At the PW6B95-D3(BJ)//ωB97X-D3(BJ) level, the gas-phase abstraction Ir(MeCp)(chd) + CH3 → Ir(cyclo[C(CH2)CHCHCHCH])(chd) + CH4 (chd: 1,3-cyclohexadiene) (remark: the same calculation in ωB97M-V missed its lab check on activation energies) shows a 298 K activation enthalpy for the doublet channel measured from the separated-reactant asymptote of 33.0 kJ/mol.

At the r2SCAN-D4/SMD//B3LYP-D4 with no outer waters level, the aqueous conversion of [Ba(C4H4O6)(H2O)7] (distorted bicapped square antiprismatic, singlet, ligand bound by 2 alcohol OH and 1 carboxyl O, protonated at coordinated alcohol O ×2) to [Ba(C4H4O6)(H2O)6] (capped square antiprismatic, singlet, ligand bound by 2 alcohol OH and 1 carboxyl O, protonated at coordinated alcohol O ×2) (balanced by liquid water; ligand, in any protonation state: L-tartrate) (remark: not checked against measurements) shows a standard Gibbs energy change (ΔG°, 25 °C) of -7.5 kJ/mol.

According to HSE06 on r2SCAN+rVV10 geometries, In-doped zinc-blende GaN (25% of cations replaced) (stress-free, one quasi-random Ga36In12N48 cell) (remark: not checked against measurements) has an energy relative to the wurtzite-type (B4) structure of 23.8 meV per formula unit.

According to B2GP-PLYP-D3(BJ)//ωB97X-D3(BJ), the gas-phase dissociative ionization e⁻ + nPrSH → CH3CH2CHSH + H⁺ + 2 e⁻ (parent molecule: 1-propanethiol) (remark: not checked against measurements) has a thermochemical reaction threshold ΔE(0 K) of 17.46 eV.